Compound  Symmetry  Method  Remark  Formation energy [eV/atom]  measured
barium yttrium sulfide (Ba2Y2S5)  Ima2, No. 46  DFT (r2SCAN)  doubtful: it includes the strain energy of another functional's geometry  -2.38  -
tetragonal perovskite BaTiO3  -  DFT (r2SCAN)  -  -3.45  formation enthalpy = -397.6 kcal/mol (298 K)
intermetallic Rh2Co3  I4/mmm, No. 139  OFR2  -  0.07  -
yttrium silver silicide (Y2Ag5Si2)  P4/mmm, No. 123  vdW-DF-cx  -  -0.26  -